DFT results

rhombohedral NaOH (space group R3m, #160) (+2.25% shear, axes [0001] and [112̄0]) was studied in AM05, where its electron effective mass equals 0.44 m_e.
trigonal CdZnSeTe (space group P3m1, #156) was studied in DFT (PBE) (remark: doubtful: it includes the strain energy of another functional's geometry), where its formation energy per atom equals -0.47 eV atom⁻¹.